Computed values

At the r2SCAN+rVV10 level, gadolinium-doped wurtzite GaN (33.3% of cation sites) ((0001) thin film, in-plane biaxial strain -1%, one Ga32Gd16N48 quasirandom supercell, homogeneous ferroelectric switching along the path through the planar h-BN-like configuration) (remark: 4f levels left out) shows a saddle-point volume per cation site of 27.22 Å3, a transition-state c/a ratio of 1.642 and a calculated VBM–CBM gap (at the transition state) of 1.59 eV. According to rev-vdW-DF2, the reaction AlF* + H* → Al* + HF* on Rh(100) (remark: this method missed its lab check; no saddle was found on the path; the top lies below the separated reactants or products) has an energy barrier of the proposed pathway from the isolated adsorbed reactants of 2.04 eV. According to PBEsol with a finer k-mesh on r2SCAN+rVV10 geometries, a shorted capacitor of polar (Pca21) Hf0.5Zr0.5O2 (001) on Ti-ended TiN(111) and under RuAl(110) (8 cation planes thick, ordered alloy, rock-salt TiN and CsCl-type RuAl strained to fit the film, abrupt single-domain model, polarization counted from cubic fluorite, polarized toward the top interface) (remark: the same calculation in HSE06 missed its lab check) has a Φ_n (P pointing away from the interface) of 0.83 eV, an electron Schottky barrier height with polarization pointing toward the interface of 1.61 eV, a depth of the valence-band maximum below the electrode Fermi level (P away from the interface) of 3.24 eV and a hole barrier height for polarization directed toward the interface of 2.46 eV. According to rev-vdW-DF2, an ordered monolayer of the phosphonic acid C18H39O3P (R-PO(OH)2 → RPO3H* + ½ H2, R = octadecyl) on uncoated θ-TaN(0001) whose outermost layer is Ta (remark: not checked against measurements; the uncoated surface has a lower, rebuilt form; a small difference, which magnifies errors; at one density or more, a head's P has sunk onto the metal, so it's no plain phosphonate; at one density or more, a packing that reacted further is lower, so the layer may not last; at one density or more, a proton has passed between the heads, so the equation gives their average form) has a ΔE_rxn per additional molecule for a coverage change from 3.36 to 3.84 nm⁻² (exothermic if negative) of -7.8 eV and a ΔE_rxn per additional molecule for a coverage change from 3.84 to 4.48 nm⁻² (exothermic if negative) of -3.2 eV. According to HSE06 on r2SCAN geometries, an In atom (bonded to 5 O; 3.75 Å from the defect) at an O vacancy with one H 2.5 Å away (charge -1; as H on metal; the missing O was bonded to 4 In; the metals nearest to the vacant site are In at 1.6 Å, In at 1.9 Å, In at 2.4 Å, In at 2.6 Å and Zn at 3.6 Å) in amorphous In-Zn oxide (In:Zn = 2:1) (remark: such values missed their lab check, which had only other elements; a learned potential made the glass; it may ionize in a larger cell; metals trap two of the electrons, and in HSE06 such forms are almost never as stable as charge +1; the sign means little, as η is near 1) has a QCC C_Q for In-115 of 171 MHz. At the G0W0@r2SCAN + r2SCAN relaxation energies level, the point defect Bi_Ge in α-quartz germanium oxide in P3_121 (remark: spin-orbit coupling matters here, and is left out; the host's gap may be too narrow; not converged with the cell's size; not checked against measurements) shows an ε(+1/0) − E_v of 2.83 eV and an acceptor ionization energy (0/−1) of 3.36 eV. According to LAK on r2SCAN geometries, an O atom (bonded to 1 Ga and 2 Zn; 3.39 Å from the defect) at interstitial H (charge +1; as a hydroxyl; nearest metals Ga at 2.4 Å, Zn at 2.6 Å, Ga at 3.2 Å, Zn at 3.4 Å and Zn at 3.6 Å) in Ga-Zn-O in the amorphous phase (Ga:Zn at. ratio 1:1) (remark: such values missed their lab check; a learned potential made the glass; includes a lasting rearrangement of the glass) has a ¹⁷O quadrupole coupling constant (C_Q) of 3.63 MHz. According to r2SCAN+rVV10//rev-vdW-DF2, the reaction Al(N(CH3)2)(Me-amd)* → Al(N(CH3)2)* + Me-amd* on Al-terminated Ni2Al3(10-11) (Me-amd: N,N'-dimethylacetamidinate) (remark: the same calculation in rev-vdW-DF2 missed its lab check) has an activation barrier relative to the adsorbed reactant of 0.83 eV. At the ωB97M-V/C-PCM//B3LYP-D4 level, the aqueous oxidation of the Si-Si bond of SiF3-SiH2CH3 (a cluster model of carbon-doped silicon) by H2O2 (multistep oxidation in 1 M etchant with 3 extra explicit solvent waters) (remark: this method missed its lab check) shows a Gibbs free energy barrier at 25 °C (largest rise from the reactants or any preceding minimum) of 83.1 kJ mol⁻¹ and a log10 of the per-bond transition state theory rate in s⁻¹ at 25 °C in 1 M etchant of -1.8. According to HISS, the point defect Al_Y in cubic yttrium(III) oxide (at the Y site with 6 O neighbors (average distance 2.28 Å), spin moment 1 μB in the +1 charge state and 0 μB in the 0 charge state) (remark: the host also self-traps holes; such values missed their lab check) has an E_em for hole capture at q = 0 (vertical, if radiative) of 0.08 eV and a vertical optical ionization energy, hole to the valence band, initial charge state +1 of 2.83 eV. According to DFT (r2SCAN), an O vacancy with one H 2.1 Å away (charge 0; as H on metal; the missing O was bonded to 3 Ga; the metals nearest to the vacant site are Ga at 1.1 Å, Ga at 1.8 Å, Ga at 3.0 Å, Ga at 3.5 Å and Ga at 3.7 Å) in amorphous Ga2O3 (remark: not checked against measurements; a learned potential made the glass; this form is never the stable one in HSE06) has a second-moment width √M_2 of the full In, Ga and H ESR hyperfine envelope of 40.1 mT, a root-mean-square width of the entire electron spin resonance spectrum arising from indium, gallium and hydrogen hyperfine interactions (neglecting the nucleus that broadens it most) of 7.9 mT and a participation ratio P of the spin distribution (~180-atom cell, whole cell = 1) of 0.038. At the DD-RSH-CAM level, the point defect N_i in paraguanajuatite (bismuth triselenide) (remark: a lower state may be missing; a charge may not be stable; a further charge may be stable; this method missed its lab check) shows a highest thermodynamically stable charge state of 3 e and a minimum stable charge state of -1 e. At the HSE06-D3(BJ)//r2SCAN+rVV10 level, a neutral Zn atom on In's site in clean (111)B surface of InAs with 2×2 reconstruction (1.92 nm² slab cell) (remark: r2SCAN+rVV10 missed its lab check) shows an E_seg (layer 6 → layer 2), negative if favorable of 0.05 eV and a segregation energy from the sixth to the fourth atomic layer, negative if favourable of 0.04 eV. At the PBEsol on rescaled r2SCAN geometries level, the substitutional Zn-Cl pair (both on Cu sites) in copper in Fm-3m (108-site supercell, pair separation 5.13 Å, ideal site separation 5.05 Å, 1 common host neighbor) (remark: the same calculation in r2SCAN missed its lab check on indium's pairs in Cu and Ag) shows a binding energy (positive for attraction) of 0.010 eV. According to rev-vdW-DF2//r2SCAN+rVV10, the etch step (*N)SiF3 + HF(g) + NH3(g) → *NH + NH3(g) + SiF4(g) (HF breaking the last Si-N back bond, with NH3 as the proton's relay; once the site has reacted with 2 HF) on amorphous Si3N4 with 4.3 NH2 and 4.3 NH per nm² (at the Si that starts bonded to F at 1.57, F at 1.58, F at 1.59 and N at 1.68 Å, whose 1.68 Å bond breaks, 1.16 nm² cell) (remark: r2SCAN+rVV10 missed its lab check on barriers; a higher saddle may lie on the way; a lower path may exist; its edge-sharing tetrahedra may be unusually reactive; one patch of a glass that a learned potential made; one site of one small amorphous model; the reference surface relaxed to a lower form; the surface is metastable, as it has a lower form) has an activation barrier relative to the adsorbed reactants of 2.36 eV, a transition state energy E_TS referenced to the free reactants of 0.84 eV and an E(TS) − E(adsorbed products) of 2.87 eV. At the harmonic transition-state theory on optB88-vdW//rev-vdW-DF2 level, the reaction Ni(CH2CHCH2)(Cp)* → Ni(cyclo[CCHCHCHCH])(CH2CHCH2)* + H* on Al/Ni-terminated NiAl(110) precovered with 10.7 H per nm² (simulation cell of 0.94 nm² in the surface plane) (remark: the same calculation in rev-vdW-DF2 missed its lab check on clean surfaces' barriers; may be too fast, as any rise to the separated fragments isn't counted) shows a log10 of the forward rate constant in s⁻¹ at 200 °C of 1.6, a log10 of the forward rate constant in s⁻¹ at 300 °C of 3.4, a log10 of the forward rate constant in s⁻¹ at 400 °C of 4.6 and a log10 of the probability of reaction per impinging gas molecule at 300 °C, provided the layer does not block it of -7.9.